Q: What does HSE06 on r2SCAN geometries give for an O atom (bonded to 1 In, 1 Ga and 2 Zn; 3.89 Å from the defect) at interstitial H (charge +1; as a hydroxyl; nearest metals Zn at 2.4 Å, In at 2.7 Å, In at 2.9 Å, Zn at 2.9 Å and In at 2.9 Å) in non-crystalline InGaZnO4 (remark: such values missed their lab check; a learned potential made the glass; includes a lasting rearrangement of the glass)?
A: The quadrupole coupling C_Q of ¹⁷O is -2.88 MHz.